Computed values

1. Ru3Ti3C4 (space group P3m1): r2SCAN meta-GGA ΔH_f -0.09 eV atom⁻¹
2. In4Ag (space group R-3m): r²SCAN+D3(BJ) ΔH_f 0.03 eV atom⁻¹